Simulation summary

crystal  space group  system  functional  remark  result
SnCaBa  Pnma, #62  (101) slab, BaSn-terminated, with Ba beneath, from the bulk band edges  HSE06 hybrid DFT  -  conduction band minimum below the vacuum level 2.2 eV
trisodium arsenide  P63/mmc, #194  (0001) slab, Na-terminated, with NaAs beneath, from the bulk band edges  r2SCAN meta-GGA  -  conduction band minimum below the vacuum level 2.1 eV
HgGa4Sb4Te  R3m  (01-120) surface, ending in HgGa4Sb4Te over HgGa4Sb4Te, from the bulk band edges  HSE06 hybrid DFT  -  ionization energy 4.9 eV
Ti2CrRh  P4/mmm  (110) surface, ending in Ti2CrRh over Ti2CrRh  r2SCAN meta-GGA  -  specific surface energy 2.2 J/m^2
alpha-quartz SiO2  P3221  Zn on Si's site  HSE06 hybrid DFT  -  zero-phonon line energy E_ZPL for capture of an electron by the defect with charge -1 4.54 eV; Franck–Condon relaxation energy on electron trapping by the -1 charge state 0.85 eV; average phonon energy ⟨ħω⟩ for electron trapping at a defect of charge -1 108 meV; lower bound on the Huang–Rhys factor S for electron capture in charge state -1 7.9; classical barrier for nonradiative electron capture in the -1 charge state 3.99 eV; peak photon energy emitted if electron capture by the -1 charge state is radiative 3.69 eV
Sc2NdNa3Te6  C2/m, #12  Mg_Na defect, site 2a at 0 0 0  r2SCAN+rVV10 with HSE06 band edges  4f levels left out  (+/0) charge transition level above the VBM 1.49 eV; (+/0) charge transition level below the CBM 0.03 eV
CdS  P63mc  Li on Cd's site, site 2b at 1/3 2/3 0.25  HSE06 hybrid DFT  -  (+/-) charge transition level above the VBM 0.41 eV; (+/-) charge transition level below the CBM 1.78 eV
InP  F-43m  Be migration by the interstitial mechanism, zinc-blende, charge +2  r2SCAN meta-GGA  -  E_m (3D) 1.05 eV
niobium trisulphide-I  P-1, #2  O_S defect, site 2i at 0.38 0.38 0.19, in the growth that favours it most  r2SCAN+rVV10 with HSE06 band edges  -  charge-state +2 formation energy (E_F at the VB maximum) 0.32 eV; charge-state +1 formation energy (E_F at the VB maximum) 0.65 eV; charge-state 0 formation energy (E_F at the VB maximum) 1.35 eV; charge-state -1 formation energy (E_F at the VB maximum) 2.27 eV; charge-state -2 formation energy (E_F at the VB maximum) 3.70 eV
rhombohedral lithium metatantalate  -  V_O-mediated F_O diffusion, q=+3  r2SCAN meta-GGA  The guest and the vacancy have formal charges of one sign, so they may repel, and be kept together only by the definition  E_m (3D) 1.05 eV; energy of the highest-lying transition state in which the impurity atom moves 0.80 eV
Al2Pt3La  P6/mmm, #191  (0001) slab, terminated by 3 Pt, with LaAl2 beneath  r2SCAN meta-GGA  -  E_vac − E_F 4.7 eV
La2W3O12  C2/c  (11-1) surface, ending in half a plane of O over O, O, WO, half a plane of O and La  r2SCAN meta-GGA  -  out-of-plane displacement of outer oxygen atoms (positive away from the slab centre) 0.04 angstrom
MgSrGe  Pnma, #62  (100) slab, Sr-terminated, with Mg beneath  r2SCAN meta-GGA  -  computed band gap at the surface 0.31 eV
CdBeGe2P4  I-4, #82  Ge_Be defect  r2SCAN with HSE06 band edges  further charges may be stable  ZPL position for hole capture by a center of charge +1 0.95 eV; Franck–Condon shift for hole capture at charge +1 0.28 eV; mean phonon energy of the q → q + 1 hole-capture transition with q = +1 33 meV; S (Huang–Rhys, lower bound) for h⁺ capture at q = +1 8.3; classical nonradiative hole-trapping barrier (defect charge +1 before capture) 0.41 eV; luminescence band maximum for radiative capture of a hole by the defect with charge +1 0.68 eV
potassium gadolinium double molybdate  P-1, #2  (01-1) slab, O-terminated, with 2 O beneath, from the bulk band edges  r2SCAN meta-GGA  -  ionization energy 7.8 eV
silver pyrotungstate  P-1, #2  Cr_W defect, site 2i at 0.23 0.25 0.72  r2SCAN with HSE06 band edges  -  number of unpaired electrons in the 0 charge state 0.00; number of unpaired electrons in the -1 charge state 1; number of unpaired electrons in the -2 charge state 2
WSn2O5  P21/c, #14  (110) slab, SnO-terminated, with O, half a plane of Sn2O2 and SnWO beneath  r2SCAN+rVV10  -  mean in-plane tensile surface stress 0.4 N/m
wurtzstannite copper zinc tin sulphide  -  (010) slab, terminated by 2 S, with 2 Cu beneath, from the bulk band edges  HSE06 hybrid DFT  -  conduction band minimum below the vacuum level 4.5 eV
CuRhRuNb  Pmmm, #47  -  r2SCAN meta-GGA  -  magnetic polarization J 0.10 T; spin polarization at the Fermi level -46 %
Cu2CdGeTe2Se2  C2  Ge vacancy  r2SCAN+rVV10 with HSE06 band edges  further charges may be stable  (2+/0) charge transition level above the VBM 0.38 eV; (2+/0) charge transition level below the CBM 0.40 eV
beta-trisilicon tetranitride  -  (O_N–Ge_Si) defect complex  HSE06 hybrid DFT  the host may rearrange around Ge_Si–O_N(-3); some electrons of Ge_Si–O_N(-3) may be the host's own  metastable (2-/3-) charge transition level above the VBM 5.31 eV; metastable (2-/3-) charge transition level below the CBM 0.46 eV
In0.25Sc0.75TaO4  P2/c, #13  random-alloy phase  HSE06 hybrid DFT  -  computed E_g (with SOC) 5.62 eV
CaP4O11  P21/c, #14  (010) slab, O-terminated, with O, O, O, P and P beneath, from the bulk band edges  HSE06 hybrid DFT  -  ionization energy 10.0 eV
SnCrSe3  P21/m, #11  (001) slab, Se-terminated, with Se and Sn beneath  r2SCAN+rVV10  -  specific surface energy 0.2 J/m^2